Calculated properties

PtPdSi(1 0 0) (I-4m2), film thickness 10.1 Å | MACE-MPA-0 (machine-learned potential) (remark: doubtful) | surface energy γ: 1.29 J/m2
Cd<sub>2</sub>ZnSSe<sub>2</sub>(0 1 0) (Cm), film thickness 4.2 Å | PBE | surface energy γ: 0.23 J/m2
Ti<sub>2</sub>HfCN<sub>2</sub>(0 1 0) (Imm2), film thickness 6.5 Å | PBEsol | surface energy γ: 1.64 J/m2
naquite (iron monosilicide), (0 0 1) facet, film thickness 8.8 Å | optB86b-vdW (remark: doubtful: it includes the strain energy of another functional's geometry) | surface energy γ: 2.75 J/m2
TaMoN(1 0 0) (P4/nmm), film thickness 7.7 Å | vdW-DF2 | surface energy γ: 2.86 J/m2
rutile hafnium oxide(0 0 1), film thickness 8.1 Å | PBE | surface energy γ: 1.98 J/m2
B<sub>2</sub>NP(11-20) (R3m), film thickness 8.6 Å | PBEsol (remark: doubtful: it includes the strain energy of another functional's geometry) | surface energy γ: 0.63 J/m2
TiIrSi2 (P21/m), (010) surface, 4.0 Å film | PET-MAD-S 1.6 (machine-learned potential) | surface energy γ: 1.63 J/m2
2H-aluminum phosphide(10-10), film thickness 6.7 Å | PBE+D3 (remark: doubtful: it includes the strain energy of another functional's geometry) | surface energy γ: 0.98 J/m2
MgZnO<sub>2</sub>(11-20) (R3m), film thickness 4.8 Å | MACE-MPA-0 (machine-learned potential) | surface energy γ: 1.17 J/m2
La3Mg (Pm-3m), (111) surface, 5.8 Å film | MACE-MPA-0 (machine-learned potential) | surface energy γ: 0.58 J/m2
Mn3S2Se (Immm), (010) surface, 4.9 Å film | LDA | surface energy γ: 0.46 J/m2
wurtzite ZnS (P63mc), (11-20) surface, 3.8 Å film | PBE (remark: doubtful: it includes the strain energy of another functional's geometry) | surface energy γ: 0.40 J/m2
FeSi-type manganese monosilicide(0 0 1), film thickness 9.0 Å | PET-OMat-S (machine-learned potential) | surface energy γ: 2.07 J/m2
HfZrC<sub>2</sub>(1 1 0) (P4/mmm), film thickness 7.0 Å | LDA (remark: doubtful: it includes the strain energy of another functional's geometry) | surface energy γ: 2.16 J/m2
BaPI (Cc), (010) surface, 7.6 Å film | r2SCAN (remark: doubtful: the cells may differ in a second way, such as a distortion that only some of them made, so their differences needn't come from the stated change) | surface energy γ: -0.32 J/m2